{"compound": "K2(NO3)I", "space_group": "R3m", "method": "BSE on r²SCAN", "linear dichroism of the O K edge [Mb]": 7.207, "depth of the O K edge's first peak under the conduction band by the Bethe-Salpeter equation [eV]": 5.5}